Computed values

compound  space group  system  functional  remark  result
monoclinic (P21/c) Hf0.5Zr0.5O2 with Zn on 3.12% of the cation sites and W on 3.12% of the cation sites  -  stress-free, one quasi-random Hf15Zr15ZnWO64 cell  GGA-PBEsol  not checked against measurements  pseudocubic lattice parameter, shortest axis 5.104 Å; median of the three pseudocubic lattice parameters 5.182 Å; longest pseudocubic lattice parameter 5.275 Å
gas-phase reaction AlMeCl2(thf) → AlMeCl2 + THF  -  thf: tetrahydrofuran  a collision-limit estimate on r2SCAN-D4//PBE0-D3(BJ)  not checked against measurements  log10 k∞ (s⁻¹), upper bound, 200 °C 4.7; log10 k∞ (s⁻¹), upper bound, 300 °C 7.2; log10 k∞ (s⁻¹), upper bound, 400 °C 9.0
Mo replacing Ti at the (113) twin boundary in C54-phase TiSi2  -  substituting on the most open Ti site, one solute atom per 0.72 nm², with a the shortest axis and c the longest  r²SCAN  not checked against measurements  energy of the segregated solute minus that of the solute on a substitutional site in bulk TiSi2 0.17 eV
gaseous LiI  -  name: lithium iodide  binary-encounter-Bethe (BEB) theory on Hartree-Fock orbitals with an ωB97M-V threshold  this method missed its lab check  peak total electron-impact ionisation cross-section 9.42 Å²
InGaZnO4  P2/m  Si on Ga's site next to a vacancy of In, with its cations ordered, on the In site with 6 O neighbours at a mean 2.19 Å, net spin 2 μB at charge +2 and 1 μB at charge +1  DD-r2SCAN  the same atoms are lower as another defect  ΔQ (+2/+1) 3.09 amu^½ Å; peak atomic displacement for the +2/+1 charge-state pair 0.20 Å
Al substituting for Ru at the coincidence interface of RuAl(110) with Ti(0001)  -  substituting on the most open Ru site, one antisite atom per 1.26 nm², matched at 10:18 surface cells, rotated by 5.3°, Ti strained by -2.2% and -4.2%  r²SCAN  not checked against measurements; an idealized interface, with no sites tried inside the Ti; a lower structure may exist; a lower, rearranged form isn't counted  energy of the segregated solute minus that of the solute on a substitutional site in bulk RuAl 0.59 eV
Ge(110), with one F on each top Ge atom  -  etch step (*Ge)(*GeF)2GeF + NH3(g) → (*Ge)(*GeF)2Ge(NH2) + HF(g) (NH3 replacing F), 1.36 nm² cell  transition-state theory on RPBE//r2SCAN+rVV10  r2SCAN+rVV10 missed its lab check on barriers  common logarithm of the reaction frequency per free site in s⁻¹ at 250 °C, gas supplied at 1 Torr -1.9; common logarithm of the reaction frequency per free site in s⁻¹ at 600 °C, gas supplied at 1 Torr -0.5; log10 of the rate constant (s⁻¹) from the adsorbed state at 25 °C -0.2; log10 of the rate constant (s⁻¹) from the adsorbed state at 250 °C 5.0; log10 of the rate constant (s⁻¹) from the adsorbed state at 600 °C 7.7
amorphous SiO2 with 4.1 OH/nm²  -  band of the antisymmetric deformation of CH3 bonded to N (mixed with the antisymmetric deformation of CH3 bonded to C; scissor of CH2 bonded to C and N; 5 modes per cell) at the reacting site before the step O-H* + (O)2Hf(NEtMe)2* → (O)3Hf(NEtMe)* + HNEtMe (earlier: Hf(NEtMe)4 binds at O-H and loses NEtMe as HNEtMe, then the grafted group loses NEtMe as HNEtMe to another O-H), 1.5 nm² surface cell  rev-vdW-DF2  such values missed their lab check in r2SCAN+rVV10; one small patch, and a learned potential made the glass  harmonic freq. (intensity-weighted avg.) 1440 cm^-1
amorphous oxide with a metal composition of In:Ga:Zn = 3:1:2  -  O atom (neighbours Ga at 1.86 Å (which has 4 O), In at 2.09 Å (5 O), In at 2.13 Å (5 O)), defect-free quenched configuration #5, spectral broadening 1 eV, measured ZnO peak used as the energy calibration standard  LAK with a full core hole on r2SCAN geometries  such values missed their lab check; a learned potential made the glass  leading-edge position of the O K-edge XAS at σ_abs = 0.25 Mb 531.72 eV; O K-edge XAS intensity-weighted average energy (IWAE, 528–548 eV) 538.46 eV; oxygen K-edge absorption peak energy (1st of 3 peaks) 534.6 eV; O K-edge absorption peak energy (2nd of 3 peaks) 537.6 eV; hν at O K-edge XAS peak 3 of 3 540.3 eV
V_O + N near the interface of a-SiO2 on a-InGaZnO4  -  z = 2.2 Å into amorphous InGaZnO4, with z = 0 at interface 1  TASK  one site in one model; a metastable level in HSE06; the passivant doesn't stay bonded at the defect; the defect moves or rebonds away from this site; a nearby site is lower; a lower state of another sort isn't counted; includes a wider rearrangement of the stack; an unsure charge correction; the same calculation in HSE06 missed its lab check  ε(+5/+4) − E_VBM, a-InGaZnO4 1.23 eV
gas-phase dissociative electron attachment e⁻ + Fe(CO)3(thf) → Fe(CO)2(thf)⁻ + CO  -  thf: tetrahydrofuran  r2SCAN-D4//ωB97X-D3(BJ)  not checked against measurements; a ground state's spin is unsure  minimum energy thermochemically required for the reaction at 0 K 1.75 eV
reaction Ta((CH3)3CN)(N(CH3)2)2(NH2)* + H* → Ta((CH3)3CN)(N(CH3)2)(NH2)* + HN(CH3)2* on N-terminated ε-TaN(10-11)  -  -  RPBE//rev-vdW-DF2  -  reaction barrier referenced to the separately adsorbed reactants 1.81 eV
amorphous In-Zn-O with In:Zn = 2:1  -  Zn atom (bonded to 4 O; 3.02 Å from the defect) at an O vacancy (charge +2; the missing O was bonded to 2 In and 1 Zn; nearest metals In at 2.1 Å, Zn at 2.4 Å, In at 3.0 Å, Zn at 3.0 Å and In at 3.2 Å)  r²SCAN  such values missed their lab check; a learned potential made the glass; includes a lasting rearrangement of the glass  electric quadrupole interaction constant C_Q(⁶⁷Zn) 26.6 MHz; asymmetry ηQ of the quadrupole coupling tensor 0.49
bare tetragonal W2N(001), of the β-Mo2N type  -  recoil ejection of N from the surface, 8.519 eV N recoil perpendicular to and away from the surface, outermost site, 5 N–W surface bonds, cell area 1.46 nm², 0 K, one run  r2SCAN molecular dynamics  -  restoring force on the nitrogen atom at t = 5.07 fs 3.08 eV/Å; restoring force on the nitrogen atom at t = 10.66 fs 4.29 eV/Å; restoring force on the nitrogen atom at t = 16.23 fs 4.84 eV/Å; restoring force on the nitrogen atom at t = 25.42 fs 2.60 eV/Å; restoring force on the nitrogen atom at t = 39.46 fs 0.95 eV/Å; restoring force on the nitrogen atom at t = 59.11 fs 0.23 eV/Å
P-doped anatase TiO2 (4 P on Ti sites and 1 Ti vacancy per 12 formula units)  -  lowest-energy configuration found, zero stress, space group P1  r2SCAN+rVV10  not checked against measurements; the anatase cell is partly reconstructed  effective co-ordination number of phosphorus 4; maximum P displacement from the ideal position 0.96 Å; maximum O displacement from the ideal position 1.81 Å
InAl3As4  P-43m  interstitial B, an ordered alloy  HSE06  a lower state may be missing; a further charge may be stable; this method missed its lab check  lowest stable charge state -1 e